Compound  System  Method  Remark  Result
bare AlN(10-10)  surface Al atom (bonded to H and 3 N; 0.1 Å below the adsorbate-free surface's top heavy atom) beside intact adsorbed SiH2I2, coverage 1.08 per nm²  HSE06 ΔSCF on r²SCAN+rVV10 geometries  its lab check passed, but had no case like this; at best metastable, as a reacted form is lower  Al 2p3/2 core-level shift with respect to the substrate line 1.07 eV
uncovered (110) face of tantalum  Al atom (in C5H12AlO; bonded to O and 2 C, and to 2 Ta of the surface) of reacted AlMe2(OiPr) (split into C5H12AlO (on Ta) and H (on Ta)), coverage 0.81 per nm²  PBEsol ΔSCF on r²SCAN+rVV10 geometries  not checked against measurements; other products may be lower  core-level Al 2p3/2 binding-energy shift (relative to Al bonded to O and 2 C in gaseous AlMe2(OiPr), after adding the adsorbate-free surface's work function) -1.62 eV
bare (0001) surface of α-Al2O3  surface Al atom (bonded to 3 O, and to Cl of the adsorbate; 0.4 Å above the adsorbate-free surface's top heavy atom) beside the adsorbed product of the step BCl3 → BCl2* + Cl*, coverage 0.73 per nm²  HSE06 ΔSCF on r²SCAN+rVV10 geometries  its lab check passed, but had no case like this; the product may have lower forms  Al 2p3/2 core-level shift with respect to the substrate line 1.39 eV
clean β-Si3N4(0001) surface  Al atom (bonded to 3 N of the surface) of reacted AlEt3 (split into Al (on N) and 3 × C2H5 (on Si)), coverage 0.67 per nm²  PBEsol ΔSCF on r²SCAN+rVV10 geometries  not checked against measurements; the surface is metastable, as it has a lower form; other products may be lower  Al 2p3/2 core-level shift relative to Al bonded to 3 C in gas-phase AlEt3 1.21 eV
bare (010) surface of NiSi (space group Pnma, b < a and b < c)  Al atom (bonded to 2 C, and to Si of the surface) of intact adsorbed AlHMe2, coverage 0.89 per nm²  r²SCAN ΔSCF on r²SCAN+rVV10 geometries  not checked against measurements; the thin slab distorts; the surface is metastable, as it has a lower form; partly dissociated, with a bond stretched by over 18%; at best metastable, as a reacted form is lower  core-level Al 2p3/2 binding-energy shift (relative to Al bonded to H and 2 C in gaseous AlHMe2, after adding the adsorbate-free surface's work function) -2.53 eV; initial-state part of the Al 2p3/2 shift (relative to Al bonded to H and 2 C in gaseous AlHMe2, after adding the adsorbate-free surface's work function) 0.50 eV; final-state (screening) part of the Al 2p3/2 shift (relative to Al bonded to H and 2 C in gaseous AlHMe2, after adding the adsorbate-free surface's work function) -3.03 eV
Si(100)-(2×1), with one F on each dimer atom  Al atom (bonded to 3 C, and to F of the surface) of intact adsorbed AlEt3, coverage 0.85 per nm²  HSE06 ΔSCF on r²SCAN+rVV10 geometries  not checked against measurements; at best metastable, as a reacted form is lower  Al 2p3/2 core-level shift relative to Al bonded to 3 C in gas-phase AlEt3 -1.16 eV
unpassivated germanium (100) in the p(2×2) tilted-dimer structure  Al atom (bonded to 3 Cl, and to Ge of the surface) of intact adsorbed AlCl3, coverage 0.78 per nm²  HSE06 ΔSCF on r²SCAN+rVV10 geometries  not checked against measurements  shift in Al 2p3/2 core ionisation energy relative to aluminum attached to 3 Cl in AlCl3 gas -3.60 eV
OH-terminated amorphous Ta2O5 (4.7 OH nm⁻²)  Al atom (in C2H6AlO; bonded to O and C, and to 2 O of the surface) of the adsorbed product of the step O-AlEt2* + H2O → O-AlEt(OH)* + C2H6 (earlier: AlEt3 monomer binds at O-H and loses Et as C2H6), coverage 0.79 per nm²  HSE06 ΔSCF on r²SCAN+rVV10 geometries  not checked against measurements; one small patch, and a learned potential made the glass; the surface is metastable, as it has a lower form; the product may have lower forms  Al 2p3/2 core-level shift relative to Al bonded to 3 C in gas-phase AlEt3 -1.51 eV